Computed values

1. gas-phase ion-pair formation e⁻ + ZrCl3(OEt) → ZrCl2(OEt)⁺ + Cl⁻ + e⁻: B2GP-PLYP-D3(BJ)//ωB97X-D3(BJ) (remark: not checked against measurements) thermochemical threshold at 0 K 8.55 eV